First-principles data

amorphous In-Zn oxide (In:Zn = 1:2), O atom (bonded to 2 In and 2 Zn; 2.61 Å from the defect) at an O vacancy with one H 2.9 Å away (charge -1; as H on metal; the missing O was bonded to 1 In and 3 Zn; the metals nearest to the vacant site are Zn at 1.5 Å, Zn at 1.6 Å, Zn at 1.9 Å, In at 2.7 Å and In at 2.9 Å) by HSE06 on r²SCAN geometries (remark: such values missed their lab check; a learned potential made the glass; metals trap two of the electrons, and in HSE06 such forms are almost never as stable as charge +1) → ¹⁷O C_Q 1.94 MHz
amorphous In-Ga-Zn oxide (In:Ga:Zn = 1:4:1), O atom (bonded to 3 Ga at 1.83 to 2.26 Å), defect-free, quenched sample 8 by r2SCAN (remark: such values missed their lab check; a learned potential made the glass) → ¹⁷O C_Q 6.70 MHz, quadrupole asymmetry parameter η 0.34
non-crystalline In-Ga oxide of metal composition In:Ga = 1:2, O atom (bonded to 3 In; 3.33 Å from the defect) at interstitial H (charge -1; as a hydroxyl; nearest metals Ga at 2.4 Å, Ga at 2.5 Å, Ga at 2.5 Å, In at 2.9 Å and Ga at 3.2 Å) by LAK on r²SCAN geometries (remark: such values missed their lab check; a learned potential made the glass; metals trap two of the electrons, and in HSE06 such forms are almost never as stable as charge +1) → ¹⁷O C_Q 5.49 MHz
amorphous oxide with a metal composition of In:Ga:Zn = 4:1:1, O atom (bonded to 1 In, 1 Ga and 1 Zn; to 2 In, 1 Ga and 1 Zn without the defect; 3.31 Å from the defect) at an O vacancy holding one H (charge -1; as H on metal; the missing O was bonded to 4 In; nearest metals In at 1.8 Å, In at 2.1 Å, In at 2.5 Å, In at 2.5 Å and Ga at 3.4 Å) by r2SCAN (remark: such values missed their lab check; a learned potential made the glass; it may ionize in a larger cell; metals trap two of the electrons, and in HSE06 such forms are almost never as stable as charge +1) → ¹⁷O C_Q 5.07 MHz, quadrupole asymmetry parameter η 0.60
non-crystalline In-Ga oxide of metal composition In:Ga = 3:1, O atom (bonded to 2 In and 1 Ga; 2.80 Å from the defect) at interstitial H (charge -1; as H on metal; nearest metals Ga at 1.7 Å, In at 2.3 Å, Ga at 2.9 Å, Ga at 3.2 Å and In at 3.3 Å) by LAK on r²SCAN geometries (remark: such values missed their lab check; a learned potential made the glass; usually not the lowest form at this charge) → ¹⁷O C_Q 5.23 MHz
non-crystalline In-Zn oxide of metal composition In:Zn = 2:1, O atom (bonded to 3 In; 2.79 Å from the defect) at an O vacancy holding one H (charge +1; as H on metal; the missing O was bonded to 3 In and 1 Zn; nearest metals In at 2.1 Å, Zn at 2.4 Å, In at 2.6 Å, In at 2.7 Å and In at 3.0 Å) by LAK on r²SCAN geometries (remark: such values missed their lab check; a learned potential made the glass; includes a lasting rearrangement of the glass) → ¹⁷O C_Q 3.74 MHz
amorphous oxide with a metal composition of In:Ga:Zn = 2:3:1, O atom (bonded to 2 Ga at 1.80 to 1.86 Å), pristine, quenched model 4 by r2SCAN (remark: such values missed their lab check; a learned potential made the glass) → ¹⁷O C_Q -5.17 MHz, quadrupole asymmetry parameter η 0.84
amorphous Ga-Zn oxide (Ga:Zn = 1:2), O atom (bonded to 1 Ga and 2 Zn; 3.29 Å from the defect) at an O vacancy holding one H (charge -1; as H on metal; the missing O was bonded to 4 Zn; nearest metals Zn at 1.7 Å, Zn at 2.0 Å, Zn at 2.3 Å, Zn at 2.7 Å and Zn at 3.3 Å) by LAK on r²SCAN geometries (remark: such values missed their lab check; a learned potential made the glass; it may ionize in a larger cell; metals trap two of the electrons, and in HSE06 such forms are almost never as stable as charge +1; includes a lasting rearrangement of the glass) → ¹⁷O C_Q 4.73 MHz
non-crystalline Ga-Zn oxide of metal composition Ga:Zn = 1:1, O atom (bonded to 1 Ga and 2 Zn; to 2 Ga and 2 Zn without the defect; 1.96 Å from the defect) at an O vacancy (charge +2; the missing O was bonded to 4 Zn; nearest metals Zn at 1.8 Å, Zn at 2.1 Å, Zn at 2.4 Å, Zn at 2.5 Å and Ga at 3.0 Å) by HSE06 on r²SCAN geometries (remark: such values missed their lab check; a learned potential made the glass) → ¹⁷O C_Q 4.63 MHz
non-crystalline In-Zn oxide of metal composition In:Zn = 1:3, O atom (bonded to 2 In and 1 Zn at 1.94 to 2.14 Å), pristine, quenched model 5 by r2SCAN (remark: such values missed their lab check; a learned potential made the glass; the sign means little, as η is near 1) → ¹⁷O C_Q 3.80 MHz, quadrupole asymmetry parameter η 0.91
amorphous oxide with a metal composition of In:Ga:Zn = 2:1:2, O atom (bonded to 3 In and 1 Zn at 2.07 to 2.20 Å), pristine, quenched model 5 by r2SCAN (remark: such values missed their lab check; a learned potential made the glass) → ¹⁷O C_Q -2.93 MHz, quadrupole asymmetry parameter η 0.38
amorphous In-Ga oxide (In:Ga = 1:5), O atom (bonded to 3 Ga at 1.83 to 1.95 Å) (the 2nd highest in coupling of 3 such), defect-free, quenched sample 7 by r2SCAN (remark: such values missed their lab check; a learned potential made the glass) → ¹⁷O C_Q 5.62 MHz, quadrupole asymmetry parameter η 0.53